Calculated properties

1. Hf2Y2O5Se2 [I4/mmm], vacant selenium site (VSe): DD-RSH-CAM (remark: further charges may be stable) transition level ε(+1/+2) measured from the VBM 1.94 eV, transition level ε(+1/+2) measured down from the CBM 1.67 eV, transition level ε(0/+1) measured from the VBM 2.57 eV, transition level ε(0/+1) measured down from the CBM 1.04 eV
2. ordered Mg0.5Cd0.5Se [R3m], antisite selenium on the cadmium sublattice (SeCd), at the chemical potential limit most favorable to the defect: r2SCAN+rVV10 with HSE06 band edges (remark: further charges may be stable) defect formation energy at mid-gap 1.70 eV